Simulation summary

We ran revPBE on Cr<sub>3</sub>RuAs<sub>4</sub> [P2/m] and found that its electronic density of states near the Fermi level (within about 0.2 eV) is 0.562 states/eV per atom, its spin polarization around the Fermi energy is 18.25 % and its maximum spin magnetic moment on a single atom is 2.539 μ_B.

We ran vdW-DF2 on C15 TaV<sub>2</sub> [Fd-3m] (under biaxial strain of -4.5% in the (001) plane, other dimensions fixed) and found that its electronic density of states near the Fermi level (within about 0.2 eV) is 1.063 states/eV per atom.

When AuCuSn<sub>8</sub> [C222] ([100], [001] shear strain component = +3%) is calculated with PBEsol+SOC (remark: doubtful), the electronic density of states near the Fermi level (within about 0.2 eV) is 0.450 states/eV per atom.

We ran DFT-PBE on zinc-blende WN and found that its electronic density of states near the Fermi level (within about 0.2 eV) is 0.959 states/eV per atom, its avg. Fermi velocity v<sub>F</sub> is 4.506 10⁵ m/s and its energy relative to the P63mc phase is 399.9 meV atom⁻¹.

When NbTi<sub>2</sub>VSi<sub>4</sub> [Pmm2] is calculated with DFT-PBEsol (remark: doubtful: the k-mesh, or the interpolation on it, may be too coarse), the electronic density of states near the Fermi level (within about 0.2 eV) is 0.606 states/eV per atom.

When Ni<sub>2</sub>Ge<sub>3</sub> [P-3m1] is calculated with DFT-r2SCAN (remark: doubtful: it relaxed to a cell whose proportions differ from the given one's by over 8%), the electronic density of states near the Fermi level (within about 0.2 eV) is 0.495 states/eV per atom.

We ran DFT-PBE on hcp Ru [P63/mmc] (at 8 GPa) and found that its electronic density of states near the Fermi level (within about 0.2 eV) is 0.773 states/eV per atom.

When AgNiPCl [R3m] is calculated with DFT-PBEsol (remark: doubtful: the average over energy may be far from the value at the Fermi level itself, and can even change the other way), the electronic density of states near the Fermi level (within about 0.2 eV) is 0.621 states/eV per atom.